DFT results

ZnHfN₂ [P3m1] (+1.5% strain applied along the [0001] axis) was studied in rev-vdW-DF2, where its calculated electronic band gap equals 2.19 eV.